First-principles data

Crystal & Space group & Method & Directionally averaged hole effective mass (harmonic mean) [mₑ] \\
\hline
rhombohedral InS & R-3m, #166 & LDA & 0.262 \\
BaAu2SiSe4 & I222 & PBEsol+D3(BJ) & 0.479 \\
orthorhombic Cs2PdTe2 & Immm, #71 & PBEsol & 0.627 \\
rhombohedral Mg2HfTiO6 & R3, #146 & TPSS & 1.851 \\